We ran PBEsol ΔSCF on r2SCAN+rVV10 geometries on an F atom (bonded to C, and to Hf of the surface) of intact adsorbed CH3F on OH-terminated amorphous HfO2 (6.7 OH nm⁻²) (at a coverage of 0.84/nm²) (remark: not checked against measurements; one small patch, and a learned potential made the glass) and found that its core-level F 1s binding-energy shift (relative to F bonded to C in gaseous CH3F) is -0.75 eV.